Calculated properties

| Compound | Case | Method | Remark | Molecular ΔE_ads (negative for binding) [eV] |
|---|---|---|---|---|
| hydroxylated m-ZrO₂(1̄11) with 4.5 bridging OH/nm² | bis(ethylcyclopentadienyl)ruthenium adsorbed on a full inhibitor layer of trimethoxy(propyl)silane (bound by Si(nPr)(OMe)3 + H* → SiC5H13O2* + CH4O; 2.3 per nm²), less one molecule per cell,, slab cell with a surface area of 1.33 nm² | HSE06-D3(BJ)//r2SCAN+rVV10 | not checked against measurements | -1.37 |